Computed values

formula & symmetry & case & method & remark & result \\
\hline
rutile-type TiO₂ with 2 Y and 1 Mo substituted on the Ti sublattice per 8-formula-unit cell & - & lowest-energy config. found, stress = 0, s.g. Imm2 & DD-PBE0 on r2SCAN+rVV10 geometries & not checked against measurements & calculated electronic band gap 4.02 eV \\
a-In-Ga-O (cation ratio In:Ga = 3:1) & - & O atom (bonded to 4 In; 4.00 Å from the defect) at an O vacancy (charge 0; the missing O was bonded to 1 In and 2 Ga; nearest metals Ga at 1.5 Å, In at 1.9 Å, Ga at 2.4 Å, Ga at 2.7 Å and Ga at 3.5 Å) & DFT (r2SCAN) & such values missed their lab check; a learned potential made the glass; the sign means little, as η is near 1 & oxygen-17 quadrupolar coupling C_Q -1.52 MHz; quadrupolar asymmetry 0.93 \\
reaction chain-C6* → 2 CCC* on Ru/Si-terminated CsCl-type RuSi(110) & - & chain-C6: a chain of bare carbon atoms & harmonic transition-state theory on RPBE//rev-vdW-DF2 & - & decadic logarithm of the forward rate coefficient in s⁻¹ at 200 °C -6.9; decadic logarithm of the forward rate coefficient in s⁻¹ at 300 °C -3.5; decadic logarithm of the forward rate coefficient in s⁻¹ at 400 °C -1.1; lg(k_rev/s⁻¹) at 300 °C, site-normalised, unit coverages 5.6 \\
MnP-type nickel monosilicide & Pnma & Cd_Ni & DFT (r2SCAN) & not checked against measurements & relaxation volume 13.0 Å3; formation energy sensitivity to equibiaxial tensile strain in the (001) plane, ∂E_form/∂ε -205 meV/%; formation energy change per unit tensile strain under [100] uniaxial stress -47 meV/% \\
amorphous InGaZnO_x (In/Ga/Zn molar ratio 5/1/3) & - & O atom (bonded to 3 In and 1 Zn; 2.69 Å from the defect) at an O vacancy holding two H (charge +2; as one H on metal and a hydroxyl; the missing O was bonded to 3 In and 1 Ga; nearest metals Ga at 1.8 Å, In at 2.3 Å, In at 2.3 Å, In at 2.3 Å and In at 3.5 Å) & LAK on r2SCAN geometries & such values missed their lab check; a learned potential made the glass & oxygen-17 quadrupolar coupling C_Q 2.74 MHz \\
a layer of atomic O on the Si-terminated C54-TiSi2(111) surface & - & axes a < b < c, 10.3 O atoms/nm² & r2SCAN+rVV10 on rescaled rev-vdW-DF2 geometries & the same calculation in rev-vdW-DF2 missed its lab check on pure metals; the clean surface is partly reconstructed; metastable, as a structure with one of the layer's atoms under the surface lies lower & mean adsorption energy per O atom (O taken from gaseous H2O minus H2, negative if exothermic) -1.37 eV \\
Nb adatom on the Al-terminated D0_22-Al₃Nb(101) surface & - & unreconstructed surface, lowest-energy termination & RPBE & not checked against measurements; its lowest form is Nb on Al's site plus Al adatom; this ideal face wouldn't be stable in equilibrium & effective formation energy for the stoichiometric composition of the bulk at 300 °C, relative to that bulk 0.68 eV \\
zinc bromide & I4₁/acd & - & RPBE//rev-vdW-DF2 & not checked against measurements & enthalpy of formation (from solid Zn and Br₂ gas) -0.91 eV per atom \\
monoclinic ZrO₂(1̄11) hydroxylated to 4.5 bridged OH groups/nm² & - & C atom (bonded to 3 F and C; one of 2 alike) of intact adsorbed hexafluoroacetylacetone (enol), surface concentration Γ = 0.75 nm⁻² & r2SCAN+rVV10 & at best metastable, as a reacted form is lower; a bond of the surface opens & d_C-F 1.34 Å; length of the C–C bond 1.55 Å; height along the surface normal, measured from the adsorbate-free slab's topmost heavy atom 2.3 Å \\
commensurately strained Al₀.₂₅Ga₀.₇₅As on (001) GaAs & - & Ga atom (bonded to 4 As at 2.45 Å; 2.1 Å into the GaAs from the interface) in a stack & hybrid DFT (HSE06) & one small model of the interface; the alloy is an ordered stand-in & q_Ga (IAO, ground state) 0.08 e \\
β-Si₃N₄(101̄0) after adsorption of 4.5 chlorine atoms per nm² on the clean surface & - & reaction Cl(g) → Cl(surface), in-plane supercell area: 1.32 nm2 & r2SCAN+rVV10 & not checked against measurements; a rebuilt layer, which a real surface needn't reach & mean differential reaction energy over the range from zero to this coverage -3.94 eV \\
amorphous SiO2 with 4.1 OH per nm² & - & band of the symmetric C-H stretch of CH2 bonded to two C (mixed with the symmetric C-H stretch of CH2 bonded to C and Si; one mode per cell) at the reacting site after the step O-H* + Si(nPr)Cl3 → O-Si(nPr)Cl2* + HCl, 1.5 nm² cell & rev-vdW-DF2 & one small patch, and a learned potential made the glass; the product may have lower forms & ⟨d⟩ of the stretching bonds 1.105 Å \\
clean (110) surface of tungsten & - & reaction CF3C2H4SH → C3H4F3S* + H* (by S-H scission), in-plane cell area 1.13 nm², pressure of the gas 10 Pa & transition-state theory on rev-vdW-DF2//r2SCAN+rVV10 & this method missed its lab check on sticking probabilities; an upper limit; no saddle was found & log10 of the reactive sticking probability at 250 °C 0.0 \\
Si(111) surface with Br termination & - & reaction H2(g) + Br* → H* + HBr(g) (exchange with a surface group; the two bonds swap partners) at a surface Si atom, 1.15 nm² simulation cell & r2SCAN+rVV10 & not checked against measurements; a higher saddle may lie on the way & ΔE‡ (from the adsorbed state) 1.33 eV; TS energy vs. separated reactants 2.21 eV; barrier for the back reaction of the adsorbed products 1.72 eV; overall barrier height, largest energy difference between any state and a later, higher one, counting desorption 2.21 eV \\
beta-gallium oxide & - & N_O-N_O pair, charge -1, spin 1/2, on the O site with 3 Ga at a mean 1.87 Å and the O site with 3 Ga at a mean 1.87 Å, about C2h symmetry, nucleus: Ga with 1 N at 1.90 Å and 5 O at 1.97 to 2.15 Å, 1.9 Å from the atom with the most spin, mean of 2 alike & hybrid DFT (HSE06) & this charge is never the stable one; the isotropic part lacks core polarization & ⁶⁹Ga A-tensor eigenvalue of least magnitude -78.7 MHz; gallium-69 hyperfine parameter along the principal axis of second-strongest coupling -84.2 MHz; largest-magnitude principal value of the ⁶⁹Ga hyperfine tensor -84.4 MHz \\
bond scission of adsorbed CH₃CH₂CH₂ that gives CH₃CH₂CH* and H* on rhodium (111) & - & - & harmonic transition-state theory on optB88-vdW//rev-vdW-DF2 & the same calculation in rev-vdW-DF2 missed its lab check on barriers & decadic logarithm of the forward rate coefficient in s⁻¹ at 200 °C 10.9; decadic logarithm of the forward rate coefficient in s⁻¹ at 300 °C 11.3; decadic logarithm of the forward rate coefficient in s⁻¹ at 400 °C 11.5; lg(k_rev/s⁻¹) at 300 °C, site-normalised, unit coverages 7.6 \\
indium gallium zinc oxide & R3m & W_Ga, Δμ_i = 0 for all elements, relative to the elemental phases & rev-vdW-DF2 with HSE06 band edges & an unsure finite-size correction; not checked against measurements & ΔH_f (E_F = E_VBM + E_g/2) -0.87 eV; favoured charge state with the Fermi energy at the middle of the band gap 3 e \\
gaseous VCl3(SMe)⁺ & - & singlet, cation of: trichloro(methanethiolato)vanadium & ωB97X-D3(BJ) & - & Hirshfeld charge of the vanadium atom 0.40 e; minimum Hirshfeld atomic charge q(Cl) 0.07 e; most positive Hirshfeld charge on a single Cl atom 0.11 e; Hirshfeld charge on the methanethiolato ligand 0.36 e \\
H-elimination step SiHN(C(CH₃)(NCH₃))(CH₃)(ad) → SiN(C(CH₃)(NCH₃))(CH₃)(ad) + H(ad) on Co(0001) & - & - & rev-vdW-DF2 & this method missed its lab check & reaction barrier measured from the adsorbed reactant 0.32 eV \\
one Cu atom on free-standing graphene with a six-atom hole (one ring) whose 6 rim atoms each carry one F & - & - & RPBE on r2SCAN+rVV10 geometries & not checked against measurements; a trap on the path costs more to leave & energy barrier for passing through the monolayer from the landing site 1.20 eV \\
aqueous silicon–hydrogen bond oxidation in the SiH₂(GeH₃)–H cluster model of SiGe with H₂O₂ as the oxidant & - & reactants plus 3 explicit H2O, etchant conc. 1 M, multistep oxidative route & ωB97M-V/C-PCM//B3LYP-D4 & this method missed its lab check & Gibbs free energy of association of the separated reactants into the reactant complex at 25 °C 36.6 kJ/mol; Gibbs energy of the addition intermediate at 25 °C measured from the isolated reactants 111.9 kJ/mol; TS2 free energy at 25 °C referenced to infinitely separated reactants (H-O bond making, Si-H and O-O bond breaking) 139.3 kJ/mol; Gibbs energy ΔG of the post-reactive complex relative to the reactants at infinite separation (25 °C) -390.1 kJ/mol \\
tungsten–gold neutral-atom pair in isolation & - & lowest electronic state found, head-on collision, vs. center-of-mass energy & scalar-relativistic r2SCAN & not checked against measurements; lacks spin-orbit coupling, which matters here & apsis of the collision at 1 eV 1.957 Å; apsis of the collision at 3 eV 1.878 Å; apsis of the collision at 10 eV 1.713 Å; apsis of the collision at 30 eV 1.503 Å; apsis of the collision at 100 eV 1.241 Å; apsis of the collision at 300 eV 1.008 Å \\
a-In-Zn-O (cation ratio In:Zn = 1:1) & - & In atom (bonded to 6 O at 2.05 to 2.60 Å), non-defective cell, melt-quench realization 1 & r2SCAN with semicore states & such values missed their lab check, which had only other elements; a learned potential made the glass; the sign means little, as η is near 1 & C_Q (e²qQ/h) of ¹¹⁵In 334 MHz \\
free-standing (101) slab of monoclinic (P21/c) HfO₂ with 7 cation layers & - & zero adsorbate coverage & r2SCAN+rVV10 & not checked against measurements; the k-mesh can miss a band edge & electron affinity E_vac − E_C (bulk E_C, avg. of both faces) 1.79 eV \\
amorphous indium gallium zinc oxide (In:Ga:Zn = 10:1:1 in atomic ratio) with interstitial oxygen & - & site that forms a peroxide in charge state 0, with one O bonded to In at 2.23 and 2.25 Å and the other to Zn at 1.97 Å and In at 2.26 and 2.41 Å & DD-PBE0 & a learned potential made the glass; not checked against measurements, and a related check on crystals missed; one site in one model & (0/2-) defect level below the bottom of the conduction band 0.68 eV; (0/2-) defect level above the top of the valence band 2.08 eV \\
H atom transfer from adsorbed CH₂N to the Si-terminated (112) surface of tetragonal WSi₂, leaving HCN* & - & - & rev-vdW-DF2 & this method missed its lab check; the barrier may be too low, as DFT didn't follow the whole path & reaction barrier measured from the adsorbed reactant 1.31 eV \\
gas-phase DI process e⁻ + MnCl(CO)₅ → 2e⁻ + MnCl(CO)₄⁺ + CO & - & - & PBE0-D3(BJ)//ωB97X-D3(BJ) & not checked against measurements & thermodynamic energy threshold E_thr at 0 K 9.04 eV \\
one V atom on free-standing monolayer h-BN with a divacancy & - & at the transition state for passing through & r2SCAN+rVV10 & - & absolute out-of-plane displacement from the sheet mid-plane 0.20 Å; Bader charge of V 1.35 e; V magnetic moment (Hirshfeld) 2.30 μ_B; total magnetization 3 μ_B; nearest-neighbour V–N distance 1.86 Å; nearest-neighbour V–B distance 2.08 Å \\
niobium & Im3̄m & vacancy-trapped hydrogen, H at a site neighboring 5 Nb & PBEsol on rescaled r2SCAN geometries & - & interstitial H–vacancy binding energy without zero-point correction (positive = attractive) 0.37 eV; zero-point-corrected vacancy binding energy E_bind of interstitial H (ZPE from r2SCAN, positive when binding is favorable) 0.45 eV \\
Y-doped wurtzite GaN with Y on 25% of cation sites & - & cell and ions relaxed to zero stress, single Ga₃₆Y₁₂N₄₈ SQS cell & DFT (r2SCAN) & the same calculation in r2SCAN+rVV10 missed its lab check & ion-clamped dielectric constant perpendicular to c 5.88; high-frequency dielectric constant parallel to the c axis 5.93 \\
adsorbed TiBr₂ on Al-terminated Al₃Ti(110) & - & - & r2SCAN+rVV10//rev-vdW-DF2 & the same calculation in rev-vdW-DF2 missed its lab check & reaction energy of formation from solid titanium, gaseous HBr and gaseous H₂ -4.12 eV \\
zinc-blende ZnTe & - & Siᵢ & hybrid DFT (HSE06) & a lower state may be missing; spin-orbit coupling matters here, and is left out; the guest may have taken a host atom's site; this method missed its lab check & (0/2-) defect level above the top of the valence band 1.80 eV; (0/2-) defect level below the bottom of the conduction band 0.52 eV \\